DFT results

Rb2Ge2Cl3I3 (Pmmm) was studied in HSE06@PBE, where its calculated E_gap equals 0.8 eV.
Within LAK, TaAl (C2/m) is found to have a DOS within ~0.2 eV of EF of 0.455 states/eV per atom.